At the HSE06 ΔSCF on r²SCAN geometries level, a pair made of B replacing Si and S replacing O (B_Si–S_O) in quartz (silicon(IV) oxide) (P3_221, trigonal) (charge -1, atom: B with 3 O at 1.44 Å and 1 S at 2.02 Å, part of the defect) (remark: such values missed their lab check, which had only other elements) shows a core-level B 1s binding-energy shift (relative to B on Si's site at charge -1) of -0.44 eV. According to r²SCAN+rVV10, anatase TiO2 with 1 La for Ti and 1 V for Ti in 8 formula units (lowest arrangement found, stress-free, space group Cm, the ideal anatase cell's axes a ≤ b) (remark: this method missed its lab check; functionals give different space groups; the cell is polar, so this may be a frozen ferroelectric's response) has a soft-mode frequency along a of 243 cm-1, a soft-mode frequency along b of 45 cm-1, a soft-mode frequency along c of 217 cm-1, a soft-mode share of the ionic permittivity along a of 0.14, a soft-mode share of the ionic permittivity along b of 0.28 and a soft-mode share of the ionic permittivity along c of 0.18. At the r²SCAN+rVV10 level, monoclinic (P21/c) ZrO2 with Y on 6.25% of the cation sites and compensating vacancies on 1.56% of the O sites (clamped to the polar phase's (001) plane at +2% biaxial strain, in its own lowest orientation, one quasi-random Zr30Y2O63 cell) (remark: not checked against measurements) shows an energy relative to the polar Pca21 film of -56.8 meV per formula unit. According to PBE0-D3(BJ)//ωB97X-D3(BJ), the reactant complex of the gas-phase abstraction Rh(C2H4)2(acac) + H → Rh(CH3C(O)CHC(CH2)O)(C2H4)2 + H2 (doublet; acac: acetylacetonate) (remark: not checked against measurements) has an enthalpy at 298 K relative to the separated reactants of -106.3 kJ/mol. According to LAK on r²SCAN geometries, an O atom (bonded to 3 In and 1 Zn; 2.90 Å from the defect) at interstitial H (charge -1; as a hydroxyl; nearest metals Zn at 2.4 Å, Zn at 2.5 Å, In at 2.7 Å, In at 2.7 Å and In at 3.5 Å) in a-In-Zn-O (cation ratio In:Zn = 5:1) (remark: such values missed their lab check; a learned potential made the glass; it may ionize in a larger cell; metals trap two of the electrons, and in HSE06 such forms are almost never as stable as charge +1; includes a lasting rearrangement of the glass) has a quadrupole coupling C_Q of ¹⁷O of -1.43 MHz. According to r²SCAN+rVV10, the band of the O-H stretch of OH bonded to two Al (the higher in wavenumber of 2 such; 3 modes per cell) at the reacting site before the step O-H* + SiMe3Cl → O-SiMe3* + HCl on (0001)-oriented α-Al2O3 with a hydroxylated surface (15.3 bridging OH sites/nm²) (1.4 nm² cell) (remark: not checked against measurements) has an infrared intensity (per cell, field normal to the surface) of 37 km/mol. According to r²SCAN+rVV10, the reaction Si-C + NH3 → Si-NH2 + H-C of one molecule with one Si-C bond in hydrogenated amorphous silicon carbide (SiC:H) with 42% H (modelled as Si40C44H60) (at one 1.91 Å bond picked as typical, with the attacked Si bonded to 4 C, and the leaving C to 1 H and 3 Si at angles of 107°, 111° and 115° to the bond) (remark: the glass is a bond-switching model) has a calculated gap of the cell at Γ (before the molecule comes) of 3.07 eV, a calculated gap of the cell at Γ (with the molecule beside it, before it reacts) of 2.92 eV, a calculated gap of the cell at Γ (at the transition state) of 3.00 eV and a calculated gap of the cell at Γ (in the product) of 3.10 eV. At the PBE0-D3(BJ)/SMD//B3LYP-D4 with no outer waters level, the aqueous conversion of [Ru(C2HO4)(H2O)5]²⁺ (octahedral, doublet, ligand bound by 1 carboxyl O, protonated at carboxyl O) to [Ru(C2HO4)(H2O)4]²⁺ (octahedral, doublet, ligand bound by 2 carboxyl O, protonated at carboxyl O) (balanced by liquid water; ligand, in any protonation state: oxalate) (remark: not checked against measurements) shows a standard Gibbs energy change at 25 °C of 0.3 kJ/mol. At the HSE06 ΔSCF on r²SCAN+rVV10 geometries level, an O atom (in C5HF6O2; bonded to C, and to Zr of the surface; one of 2 alike) of reacted hexafluoroacetylacetone (enol) (split into C5HF6O2 (on Zr) and H (on O)) on pristine monoclinic ZrO2(-111) (coverage 0.75 per nm²) (remark: not checked against measurements; other products may be lower) shows a core-level O 1s binding-energy shift (relative to O bonded to C in gaseous Hhfac) of -1.51 eV. According to ωB97M-V without VV10//ωB97X-D3(BJ), gaseous TaF5(AsH3) (name: (arsine)pentafluorotantalum) (remark: not checked against measurements) has a mean static electronic polarizability of 10.9 Å³. According to transition-state theory on rev-vdW-DF2//r²SCAN+rVV10, the etch step (*Si)2Si(OH)2 + H2O(g) + H2O(g) → (*Si)Si(OH)3 + *SiH + H2O(g) (H2O breaking the Si-Si back bond, with a second H2O as the proton's relay; once the site has reacted with 1 H2O) on Si(100)-(2×1), with one H on each dimer atom (1.18 nm² cell) (remark: r2SCAN+rVV10 missed its lab check on barriers) has a log10 of the rate constant of crossing the barrier in s⁻¹ (from the adsorbed state, 25 °C) of -12.9, a log10 of the rate constant of crossing the barrier in s⁻¹ (from the adsorbed state, 250 °C) of -2.6 and a log10 of the rate constant of crossing the barrier in s⁻¹ (from the adsorbed state, 600 °C) of 2.7. According to r2SCAN, an O atom (bonded to 1 In and 2 Ga; 3.43 Å from the defect) at interstitial H (charge -1; as a hydroxyl; nearest metals Ga at 2.4 Å, Ga at 2.4 Å, In at 2.5 Å, In at 2.6 Å and Ga at 3.0 Å) in a-In-Ga-O (cation ratio In:Ga = 1:5) (remark: such values missed their lab check; a learned potential made the glass; metals trap two of the electrons, and in HSE06 such forms are almost never as stable as charge +1) has a quadrupole coupling C_Q of ¹⁷O of 4.42 MHz and a field-gradient asymmetry η of 0.47.